DFT results

slab model of the tetragonal ZrO2 (001) surface (P42/nmc, free-standing, 2 cation layers), indexed on a 3.6 × 3.6 × 5.2 Å cell, with 2 H2O taken up on each face per 26 Å² cell by r²SCAN+rVV10 (remark: not checked against measurements; it may have no barrier to the lower form; sensitive to the arrangement of H; only metastable) → mean bond length of O bound to 2 cations (at the face with the lower vacuum level) 2.06 Å, mean Bader charge of O bound to 2 cations (at the face with the lower vacuum level) -1.29 e, mean bond length of O bound to 4 cations (at the face with the lower vacuum level) 2.21 Å, mean Bader charge of O bound to 4 cations (at the face with the lower vacuum level) -1.34 e, mean bond length of OH bound to 2 cations (at the face with the lower vacuum level) 2.25 Å, mean Bader charge of OH bound to 2 cations (at the face with the lower vacuum level) -0.70 e